| Formula | Method | Result |
|---|---|---|
| Rh substituting for one Si atom in the top layer of the Co/Si-terminated CoSi(100) surface | rev-vdW-DF2 | z(Rh) − z(top atoms of clean surface) 0.19 Å; displacement Δr of Rh from its nominal lattice site 0.27 Å; distance from the rhodium atom to its nearest cobalt neighbor 2.44 Å; distance from the rhodium atom to its nearest silicon neighbor 2.57 Å; QTAIM charge of Rh -0.31 e; largest atomic displacement in the host lattice 0.13 Å |
| rhodium incorporated at one Si lattice site 0.4 Å beneath the NbSi₂(101̄2) surface (Si-terminated) | rev-vdW-DF2 | z(Rh) − z(top atoms of clean surface) -0.23 Å; displacement Δr of Rh from its nominal lattice site 0.28 Å; distance from the rhodium atom to its nearest silicon neighbor 2.47 Å; distance from the rhodium atom to its nearest niobium neighbor 2.67 Å; QTAIM charge of Rh -0.77 e; largest atomic displacement in the host lattice 0.56 Å |